DFT results

PBE+D3(BJ) predicts that a sheet of MoPI in P63mc (2 layers) has a calculated Eg of 0.00 eV.

DFT-LDA gives the (11-20) surface of Ga4AlP5 in R3m (5.7 Å film) an electron affinity χ of 5.35 eV.

GGA-PBE gives the MnP-type palladium monosilicide(010) surface in Pnma (5.2 Å film) (remark: doubtful: it includes the strain energy of another functional's geometry) a specific surface energy of 1.43 J/m^2.

r²SCAN gives the CaCd3(111) surface in Pm-3m (13.2 Å film) a work function Φ of 3.39 eV.

rev-vdW-DF2 gives a two-dimensional (2D) nanosheet of WMoReS6 in Cm (1 layer) a work function Φ of 4.44 eV.

GGA-PBEsol predicts that Al replacing Sn in Th2Sn3Bi3 in R-3m (1 in 12) has a D(E) averaged from about 0.4 eV below to about 0.4 eV above EF of 0.572 states/eV per atom.

PET-MAD-S 1.6 (machine-learned potential) gives the ordered In0.5Al0.5P0.25As0.75(010) surface in Cm (4.1 Å film) a specific surface energy of 0.56 J/m^2.

GGA-PBEsol predicts that the neutral S vacancy in a sheet of WS2 (tungsten disulphide) (under +1.2% of biaxial strain in its plane, 36-atom cell) has a VBM depth below vacuum of 5.70 eV.